Within HSE06, MgPtPd2 (space group P4/mmm) (+2% (001) biaxial strain) is found to have a density of electronic states g(E) within roughly 0.2 eV on either side of the Fermi level of 0.581 states/eV per atom, a mean magnitude of the group velocity on the Fermi surface of 5.393 10⁵ m/s, a total energy per atom referenced to zero strain of 3.528 meV per atom and a direction-averaged in-plane stress σip (positive for tension) of 1.772 GPa.
Within PET-MAD-S 1.6 (machine-learned potential), Sr5BaO6 (space group C2/m) is found to have a lowest q = 0 optical phonon frequency ν_opt (minus sign if imaginary) of 88.04 cm⁻¹, a mean phonon thermal conductivity κph at a temperature of 300 K of 4.313 W/mK and a mean κ_lat of the monoisotopic crystal at room temperature of 4.321 W/mK.